First-principles data

- zinc-blende GaAs [F-43m], Ga vacancy neighboring a N-on-As substitution, charge -2, spin 1/2, about C1 symmetry, nucleus: As with 4 Ga at 2.45 to 2.50 Å, 4.16 Å from the atom with the most spin: DD-PBE0 on HSE06 geometries (remark: the isotropic part lacks core polarization) isotropic hyperfine coupling to arsenic-75 18.7 MHz, b(⁷⁵As) (anisotropic hf term, A∥ = a + 2b) 16.2 MHz